We ran DFT-r2SCAN on interstitial N in bixbyite In2O3 [Ia-3] (net spin 2 μB at charge +1 and 1 μB at charge 0) (remark: the host also self-traps holes; such energies were too low in their lab check) and found that its vertical emission energy for radiative hole capture at charge state 0 is 0.57 eV. We ran HISS on W on Hf's site next to a vacancy of O in monoclinic HfO2 [P21/c] (on the O site with 4 Hf neighbours at a mean 2.20 Å, net spin 1 μB at charge +1 and 2 μB at charge 0) (remark: the host also self-traps holes; such values missed their lab check) and found that its vertical emission energy for radiative hole capture at charge state 0 is 3.35 eV and its vertical photoionization energy for hole emission from charge state +1 is 5.15 eV. When a vacancy of Si in ZrSiO4 [I41/amd] (net spin 1 μB at charge -1 and 0 μB at charge -2, in a metastable form at charge -1) is calculated with DD-r²SCAN (remark: one charge is never the lowest (negative U); such values missed their lab check), the classical (Franck-Condon) emission energy for radiative electron capture at charge -1 is 2.20 eV, the vertical optical transition energy for electron ionization at q = -2 is 5.91 eV, the vertical emission energy for radiative hole capture at charge state -2 is 1.77 eV and the vertical photoionization energy for hole emission from charge state -1 is 5.48 eV. We ran DFT-r2SCAN on a F–S defect pair (F_O–S_O) in α-quartz SiO2 [P3_221, No. 154] (μ_tot(q = 0) = 1 μB, μ_tot(q = -1) = 0 μB, q = -1 in a metastable atomic configuration) (remark: one charge is never the lowest (negative U); such energies were too low in their lab check) and found that its classical (Franck-Condon) emission energy for radiative electron capture at charge 0 is 0.07 eV, its vertical optical transition energy for electron ionization at q = -1 is 4.37 eV, its vertical emission energy for radiative hole capture at charge state -1 is 2.24 eV and its vertical photoionization energy for hole emission from charge state 0 is 6.54 eV. We ran DFT-r2SCAN on a Ti vacancy defect (v_Ti) in antiferrodistortive SrTiO3 (μ_tot(q = -1) = 1 μB, μ_tot(q = -2) = 0 μB, q = -1 in a metastable atomic configuration) (remark: one charge is never the lowest (negative U); one charge would lose its carrier to a band; depends on the cell's size; may include a distortion of the host itself; such energies were too low in their lab check) and found that its classical (Franck-Condon) emission energy for radiative electron capture at charge -1 is 1.08 eV and its vertical photoionization energy for hole emission from charge state -1 is 1.22 eV. When S on C's site next to interstitial C in 4H-SiC [P63mc] (on the hexagonal site of C, net spin 1 μB at charge +1 and 0 μB at charge 0, in a metastable form at charge 0) is calculated with DD-r²SCAN (remark: such values missed their lab check), the classical (Franck-Condon) emission energy for radiative electron capture at charge +1 is 1.15 eV, the vertical optical transition energy for electron ionization at q = 0 is 2.30 eV, the vertical emission energy for radiative hole capture at charge state 0 is 1.21 eV and the vertical photoionization energy for hole emission from charge state +1 is 2.35 eV. When a S antisite on the Zn site (S_Zn) in zinc-blende ZnS (overall spin moment 1 μB when the defect charge is +1, 0 μB when it is 0) is calculated with HISS (remark: such values missed their lab check), the classical (Franck-Condon) emission energy for radiative electron capture at charge +1 is 2.37 eV, the vertical optical transition energy for electron ionization at q = 0 is 3.65 eV, the vertical emission energy for radiative hole capture at charge state 0 is 0.27 eV and the vertical photoionization energy for hole emission from charge state +1 is 1.55 eV. When Se on Si's site next to interstitial Ni in diamond cubic Si [Fd-3m] (net spin 0 μB at charge +2 and 1 μB at charge +1) is calculated with HISS (remark: such values missed their lab check), the classical (Franck-Condon) emission energy for radiative electron capture at charge +2 is 0.62 eV, the vertical optical transition energy for electron ionization at q = +1 is 0.75 eV, the vertical emission energy for radiative hole capture at charge state +1 is 0.67 eV and the vertical photoionization energy for hole emission from charge state +2 is 0.80 eV. We ran DFT-r2SCAN on Cu at an interstitial site (Cu_i) in α-Al2O3 [R-3c, No. 167] (overall spin moment 1 μB when the defect charge is +2, 0 μB when it is +1) (remark: such energies were too low in their lab check) and found that its classical (Franck-Condon) emission energy for radiative electron capture at charge +2 is 3.66 eV, its vertical optical transition energy for electron ionization at q = +1 is 6.39 eV, its vertical emission energy for radiative hole capture at charge state +1 is 0.76 eV and its vertical photoionization energy for hole emission from charge state +2 is 3.49 eV. When H at an interstitial site (H_i) in rutile TiO2 [P4_2/mnm, No. 136] (overall spin moment 0 μB when the defect charge is +1, 1 μB when it is 0) is calculated with DD-r²SCAN (remark: depends on the cell's size; the host also self-traps holes; such values missed their lab check), the vertical emission energy for radiative hole capture at charge state 0 is 2.31 eV. When Ta on Cd's site in zinc-blende CdTe [F-43m] (net spin 1 μB at charge +2 and 2 μB at charge +1) is calculated with DFT-r2SCAN (remark: such energies were too low in their lab check), the classical (Franck-Condon) emission energy for radiative electron capture at charge +2 is 0.66 eV, the vertical optical transition energy for electron ionization at q = +1 is 1.08 eV, the vertical emission energy for radiative hole capture at charge state +1 is 0.09 eV and the vertical photoionization energy for hole emission from charge state +2 is 0.52 eV. We ran DFT-HSE06 on substitutional S on the O site (S_O) in quartz-type GeO2 (μ_tot(q = +2) = 0 μB, μ_tot(q = +1) = 1 μB, q = +2 in a metastable atomic configuration) (remark: the same atoms are lower as another defect; a lower electronic state was found; such energies were too low in their lab check) and found that its classical (Franck-Condon) emission energy for radiative electron capture at charge +2 is 1.33 eV and its vertical photoionization energy for hole emission from charge state +2 is 4.26 eV. We ran DFT-HSE06 on substitutional C on the O site (C_O) in ordered Hf0.5Zr0.5O2 [Pc, No. 7] (O site, CN = 2 Hf + 2 Zr, ⟨d⟩ = 2.19 Å, M = 1 μB (q = -1) and 0 μB (q = -2)) (remark: one charge is never the lowest (negative U); such energies were too low in their lab check) and found that its classical (Franck-Condon) emission energy for radiative electron capture at charge -1 is 1.65 eV and its vertical optical transition energy for electron ionization at q = -2 is 3.71 eV. When substitutional Cu on the Zn site (Cu_Zn) in B4 ZnO (overall spin moment 2 μB when the defect charge is +1, 1 μB when it is 0) is calculated with DD-r²SCAN (remark: such values missed their lab check), the classical (Franck-Condon) emission energy for radiative electron capture at charge +1 is 1.96 eV and the vertical photoionization energy for hole emission from charge state +1 is 1.39 eV. We ran DD-r²SCAN on Cu on Ga's site in zinc-blende GaAs [F-43m] (net spin 1 μB at charge -1 and 0 μB at charge -2) (remark: such values missed their lab check) and found that its classical (Franck-Condon) emission energy for radiative electron capture at charge -1 is 0.67 eV, its vertical optical transition energy for electron ionization at q = -2 is 0.85 eV, its vertical emission energy for radiative hole capture at charge state -2 is 0.50 eV and its vertical photoionization energy for hole emission from charge state -1 is 0.68 eV. When substitutional P on the Al site (P_Al) in wurtzite AlN (μ_tot(q = +1) = 1 μB, μ_tot(q = 0) = 0 μB, q = +1 in a metastable atomic configuration) is calculated with DFT-r2SCAN (remark: one charge is never the lowest (negative U); such energies were too low in their lab check), the classical (Franck-Condon) emission energy for radiative electron capture at charge +1 is 0.53 eV, the vertical optical transition energy for electron ionization at q = 0 is 3.58 eV, the vertical emission energy for radiative hole capture at charge state 0 is 1.32 eV and the vertical photoionization energy for hole emission from charge state +1 is 4.38 eV. We ran HISS on substitutional Ag on the Ga site (Ag_Ga) in CuAu-I ordered In0.5Ga0.5As (overall spin moment 0 μB when the defect charge is 0, 1 μB when it is -1) (remark: the spin is unsure; such values missed their lab check) and found that its classical (Franck-Condon) emission energy for radiative electron capture at charge 0 is 0.67 eV, its vertical optical transition energy for electron ionization at q = -1 is 0.83 eV, its vertical emission energy for radiative hole capture at charge state -1 is 0.11 eV and its vertical photoionization energy for hole emission from charge state 0 is 0.28 eV. We ran DD-r²SCAN on a Re substitutional (Re_C) in diamond (C) (overall spin moment 1 μB when the defect charge is 0, 0 μB when it is -1) (remark: such values missed their lab check) and found that its classical (Franck-Condon) emission energy for radiative electron capture at charge 0 is 2.19 eV, its vertical optical transition energy for electron ionization at q = -1 is 2.25 eV, its vertical emission energy for radiative hole capture at charge state -1 is 3.34 eV and its vertical photoionization energy for hole emission from charge state 0 is 3.40 eV. We ran DD-r²SCAN on a native O interstitial (O_i) in monoclinic ZrO2 (overall spin moment 1 μB when the defect charge is -1, 0 μB when it is -2) (remark: one charge is never the lowest (negative U); the host also self-traps holes; such values missed their lab check) and found that its vertical emission energy for radiative hole capture at charge state -2 is 0.86 eV and its vertical photoionization energy for hole emission from charge state -1 is 4.36 eV. When substitutional B on the Si site (B_Si) in zircon-type HfSiO4 (overall spin moment 1 μB when the defect charge is 0, 0 μB when it is -1) is calculated with DFT-r2SCAN (remark: such energies were too low in their lab check), the classical (Franck-Condon) emission energy for radiative electron capture at charge 0 is 4.72 eV and the vertical photoionization energy for hole emission from charge state 0 is 1.28 eV. We ran DFT-r2SCAN on substitutional Cu on the Y site (Cu_Y) in cubic Y2O3 (at the Y site with 6 O neighbors (average distance 2.28 Å), spin moment 2 μB in the 0 charge state and 1 μB in the -1 charge state, with the -1 charge state in a metastable structure) (remark: such energies were too low in their lab check) and found that its classical (Franck-Condon) emission energy for radiative electron capture at charge 0 is 2.09 eV and its vertical optical transition energy for electron ionization at q = -1 is 4.24 eV. When substitutional Ni on the Mg site (Ni_Mg) in rock-salt MgO (overall spin moment 1 μB when the defect charge is +1, 2 μB when it is 0) is calculated with DD-r²SCAN (remark: such values missed their lab check), the classical (Franck-Condon) emission energy for radiative electron capture at charge +1 is 5.51 eV, the vertical optical transition energy for electron ionization at q = 0 is 8.45 eV, the vertical emission energy for radiative hole capture at charge state 0 is 0.17 eV and the vertical photoionization energy for hole emission from charge state +1 is 3.11 eV. We ran HISS on Se on O's site in β-Ga2O3 [C2/m] (on the O site with 3 Ga neighbours at a mean 1.91 Å, net spin 1 μB at charge +1 and 0 μB at charge 0) (remark: one charge is never the lowest (negative U); such values missed their lab check) and found that its classical (Franck-Condon) emission energy for radiative electron capture at charge +1 is 2.27 eV and its vertical optical transition energy for electron ionization at q = 0 is 4.45 eV. We ran HISS on a Zn vacancy defect (v_Zn) in cubic ZnTe [F-43m, No. 216] (overall spin moment 0 μB when the defect charge is 0, 1 μB when it is -1) (remark: the spin is unsure; such values missed their lab check) and found that its classical (Franck-Condon) emission energy for radiative electron capture at charge 0 is 0.57 eV and its vertical photoionization energy for hole emission from charge state 0 is 2.07 eV. When substitutional vanadium on the B site in cubic BN [F-43m, No. 216] (overall spin moment 2 μB when the defect charge is 0, 3 μB when it is -1) is calculated with DD-r²SCAN (remark: such values missed their lab check), the classical (Franck-Condon) emission energy for radiative electron capture at charge 0 is 0.27 eV, the vertical optical transition energy for electron ionization at q = -1 is 1.36 eV, the vertical emission energy for radiative hole capture at charge state -1 is 5.32 eV and the vertical photoionization energy for hole emission from charge state 0 is 6.40 eV. When a Sc vacancy defect (v_Sc) in cubic Sc2O3 [Ia-3, No. 206] (at the Sc site with 6 O neighbors (average distance 2.12 Å), spin moment 1 μB in the -2 charge state and 0 μB in the -3 charge state) is calculated with DFT-r2SCAN (remark: one charge is never the lowest (negative U); such energies were too low in their lab check), the classical (Franck-Condon) emission energy for radiative electron capture at charge -2 is 2.60 eV and the vertical photoionization energy for hole emission from charge state -2 is 1.84 eV. We ran DFT-r2SCAN on substitutional Bi on the Al site in rhombohedral perovskite lanthanum aluminium oxide (total magnetic moment 0 μB for q = +2 and 1 μB for q = +1) (remark: one charge is never the lowest (negative U); such energies were too low in their lab check) and found that its classical (Franck-Condon) emission energy for radiative electron capture at charge +2 is 0.79 eV, its vertical optical transition energy for electron ionization at q = +1 is 3.28 eV, its vertical emission energy for radiative hole capture at charge state +1 is 1.11 eV and its vertical photoionization energy for hole emission from charge state +2 is 3.60 eV. We ran HISS on an O antisite on the N site (O_N) in sinoite (Si2N2O) (μ_tot(q = 0) = 1 μB, μ_tot(q = -1) = 0 μB, q = -1 in a metastable atomic configuration) (remark: one charge is never the lowest (negative U); such values missed their lab check) and found that its classical (Franck-Condon) emission energy for radiative electron capture at charge 0 is 0.71 eV, its vertical optical transition energy for electron ionization at q = -1 is 3.82 eV, its vertical emission energy for radiative hole capture at charge state -1 is 3.61 eV and its vertical photoionization energy for hole emission from charge state 0 is 6.72 eV. When Sb on Ga's site in zinc-blende GaP [F-43m] (net spin 0 μB at charge +2 and 1 μB at charge +1) is calculated with DFT-HSE06 (remark: such energies were too low in their lab check), the classical (Franck-Condon) emission energy for radiative electron capture at charge +2 is 0.92 eV, the vertical optical transition energy for electron ionization at q = +1 is 1.45 eV, the vertical emission energy for radiative hole capture at charge state +1 is 0.81 eV and the vertical photoionization energy for hole emission from charge state +2 is 1.34 eV. When Ca on Sn's site in rutile SnO2 [P42/mnm] (net spin 1 μB at charge -1 and 0 μB at charge -2) is calculated with HISS (remark: such values missed their lab check), the classical (Franck-Condon) emission energy for radiative electron capture at charge -1 is 0.80 eV, the vertical optical transition energy for electron ionization at q = -2 is 3.57 eV, the vertical emission energy for radiative hole capture at charge state -2 is 0.48 eV and the vertical photoionization energy for hole emission from charge state -1 is 3.25 eV. When substitutional Re on the In site (Re_In) in zinc-blende InP [F-43m, No. 216] (overall spin moment 2 μB when the defect charge is +2, 1 μB when it is +1) is calculated with HISS (remark: such values missed their lab check), the classical (Franck-Condon) emission energy for radiative electron capture at charge +2 is 1.32 eV, the vertical optical transition energy for electron ionization at q = +1 is 1.57 eV, the vertical emission energy for radiative hole capture at charge state +1 is 0.15 eV and the vertical photoionization energy for hole emission from charge state +2 is 0.41 eV.